DFT results

compound; space group; case; method; remark; result
freestanding Hf₀.₅Zr₀.₅O₂ membrane with (101) faces and 8 cation layers, derived from the polar oIII polymorph (Pca2_1); -; polar axis: c, ordering: alternate Hf and Zr planes, adsorbate loading per face: 1 NH₃ per 37 Å²; r²SCAN+rVV10; "not checked against measurements; it may have no barrier to the lower form; only metastable"; spacing between cation layers 7 and 8 (counted from the polarization's positive face) 1.684 Å
transition state for the gas-phase silylation reaction NbBr₅ + Si₂Cl₆ → Nb(SiCl₃)Br₄ + SiBrCl₃; -; on the S = 0 spin surface; ωB97X-D3(BJ); -; "Si-Br distance (forming bond) 2.28 Å; Si-Br Mayer bond order (forming bond) 0.95"
WN; Pm-3m; interstitial Na; DFT (r2SCAN); -; "Bader charge of Na 0.80 e; magnetic moment of Na 0 μB; relaxation volume 5.5 Å³; shortest Na-N distance 2.12 Å"
MoN; Pnma; Os on Mo's site, rich limits set by the pure elements or spontaneous vacancies, ignoring other compounds; RPBE on r²SCAN geometries; "not checked against measurements; the perfect host can distort, which makes this less sure"; "solution energy (Mo-rich, Os from bulk Os) 2.54 eV; solution energy (N-rich, Os from bulk Os) 2.10 eV"